Computed values

Within r2SCAN, In2ZnHfN4 (Pm) is found to have a computed lowest direct bandgap of 0.920 eV.
Within PBEsol, tetragonal Zr2AgCu (P4mm, no. 99) is found to have a mean density of states in a window of roughly ±0.2 eV centred on EF of 0.575 states/eV per atom, a Fermi velocity averaged over the Fermi surface of 4.807 10⁵ m/s, a GH of 52.00 GPa, a Hill Young's modulus EH of 136.9 GPa, an elastic stiffness constant C11 of 169.7 GPa and an elastic stiffness constant C12 of 93.39 GPa.
Within SevenNet-l3i5 (machine-learned potential), orthorhombic KNa2AuO2 (Pnnm, no. 58) is found to have a formation energy from the elements of -1.1 eV per atom.
Within PET-MAD-S 1.6 (machine-learned potential), BeZn2S2Se (P3m1) is found to have a formation energy from the elements of -1.0 eV per atom.
rhombohedral MgPb3S2Se2 (R3m, no. 160) was studied in r2SCAN, where its lattice parameter a equals 4.151 angstrom, its c-axis lattice parameter equals 41.46 angstrom, its ρ equals 6.990 g/cm³ and its average nearest-neighbor distance equals 2.905 angstrom.
monoclinic BiTeSe (C2/m, no. 12) was studied in PET-OMAD-S (machine-learned potential), where its lowest zone-centre optic mode frequency (negative when imaginary) equals 41.05 1/cm.
Within r2SCAN+rVV10, orthorhombic In4AlP4Sb (Imm2, no. 44) is found to have a cell volume per atom of 26 Å^3/atom.
wurtzite MnO was studied in PBEsol (remark: not the ground state), where its lowest zone-centre optic mode frequency (negative when imaginary) equals 89.69 1/cm.
RbAu3Te2 (P-3m1) was studied in r2SCAN (remark: doubtful: two programs disagree under PBEsol), where its computed lowest direct bandgap equals 2.271 eV.
Within r2SCAN+D3(BJ), monoclinic HfRuI4Br2 (C2/m, no. 12) (remark: doubtful) is found to have a harmonic average of the effective mass of holes over crystal directions of 4.739 m_e.
Within PBEsol, Ta2CSi (Pmc21) is found to have a formation energy from the elements of -0.2 eV per atom.
rhombohedral In2CoNiSb2 (R3m, no. 160) (+0.5% biaxial strain in the (10-10) plane) was studied in HSE06, where its cell volume per atom equals 19 Å^3/atom.
tetragonal Mg2CoAg (P4/mmm, no. 123) (on the lattice of Mg2PtAg) was studied in SCAN+rVV10 (remark: doubtful), where its Fermi velocity averaged over the Fermi surface equals 8.495 10⁵ m/s.
CaAu2In (I4/mmm) was studied in r2SCAN, where its cell volume per atom equals 21 Å^3/atom.
Within r2SCAN, Ga5AlN6 (P3m1) is found to have a lowest zone-centre optic mode frequency (negative when imaginary) of 81.14 1/cm, a mean phonon thermal conductivity κph at a temperature of 300 K of 153.4 W/m·K, a phonon thermal conductivity κph in the plane normal to c at 300 K of 179.3 W/m·K and an isotopically pure lattice thermal conductivity κ_pure at 300 K, averaged over x, y and z of 173.8 W/m·K.
tetragonal Hg2SnSiP4 (I-4, no. 82) was studied in r2SCAN, where its conduction-band effective mass equals 0.07 m_e.
Within r2SCAN, tetragonal Rb2CaMgAs2 (P-4m2, no. 115) is found to have a cell volume per atom of 32 Å^3/atom.
orthorhombic Ag2CdPbS2Se2 (Fmm2, no. 42) was studied in v2-sregTM, where its computed band gap equals 0.0 eV.
orthorhombic GaAl3Sb3As (Pmm2, no. 25) (-1.5% biaxial strain in the (100) plane) was studied in PBE0-1/3 (remark: without LO-TO splitting), where its top zone-centre optical mode equals 366 1/cm.
Within SevenNet-0 (machine-learned potential), orthorhombic La3As2S (Immm, no. 71) is found to have a lowest zone-centre optic mode frequency (negative when imaginary) of 66.44 1/cm.
Within HSE06, BaCaMg2Au4Sn2 (C222) is found to have a computed band gap of 0.0 eV.
tetragonal HfAu2 (I4/mmm, no. 139) (on the lattice of TiAu2) was studied in PBEsol, where its lowest zone-centre optic mode frequency (negative when imaginary) equals 127.1 1/cm.
tetragonal AuPd3 (I4/mmm, no. 139) (on the lattice of AuCu3) was studied in r2SCAN+D3(BJ), where its mean density of states in a window of roughly ±0.2 eV centred on EF equals 1.169 states/eV per atom and its Fermi velocity averaged over the Fermi surface equals 3.259 10⁵ m/s.
Experimentally, Si0.5Ge0.5 (alloy, amorphous) has an optical gap of 1.45 eV (film, hydrogenated a-Si,Ge:H, about 50 at.% Ge, glow discharge, Tauc plot). Within LDA, zinc-blende SiGe (F-43m) (+3.6% uniaxial strain along [001]) is found to have a computed band gap of 0.2 eV.
GaCl2I (P-1) (at 1 GPa) was studied in HSE06+D3, where its computed lowest direct bandgap equals 4.400 eV.
Within PBEsol, tetragonal Mo2PtRh (P4/mmm, no. 123) is found to have a formation energy from the elements of -0.3 eV per atom.
MnFeGa2 (Fm-3m) was studied in r2SCAN, where its computed band gap equals 0.0 eV.
orthorhombic K2MgBrClI2 (Immm, no. 71) was studied in r2SCAN, where its cell volume per atom equals 34 Å^3/atom.
trigonal CaVZnF6 (P312, no. 149) was studied in CAM-B3LYP, where its computed band gap equals 6.2 eV.
rhombohedral CaI2 (R-3m, no. 166) was studied in rev-vdW-DF2, where its cell volume per atom equals 40 Å^3/atom.
Within PBEsol, rhombohedral AgAlTe2 (R-3m, no. 166) is found to have a mean density of states in a window of roughly ±0.2 eV centred on EF of 0.376 states/eV per atom, a Fermi velocity averaged over the Fermi surface of 5.542 10⁵ m/s, a GH of 25.94 GPa, a Hill Young's modulus EH of 69.02 GPa, an elastic stiffness constant C11 of 108.6 GPa and an elastic stiffness constant C12 of 45.44 GPa.
Mg2Hf2Zr (I4/mmm) was studied in PBEsol, where its formation energy from the elements equals 0.0 eV per atom.